Q: What does DFT (LDA) give for Rh2O3(II)-type In$_2$O$_3$ (remark: doubtful: it includes the strain energy of another functional's geometry)?
A: The energy relative to the Ia-3 structure is 31.43 meV/atom.

Task: estimate the DFT-PBE result for corundum-type Mn$_2$O$_3$ (remark: not the ground state; doubtful: it includes the strain energy of another functional's geometry).
Answer: energy relative to the Ia-3 structure 82.06 meV/atom

Task: estimate the DFT-PBEsol result for A-type Y$_2$O$_3$ in P-3m1, no. 164.
Answer: energy relative to the Ia-3 structure 47.61 meV/atom

Task: estimate the DFT-PBE result for open-framework Si (Si24) in Cmcm (remark: doubtful: it includes the strain energy of another functional's geometry).
Answer: energy relative to the Ia-3 structure -67.82 meV/atom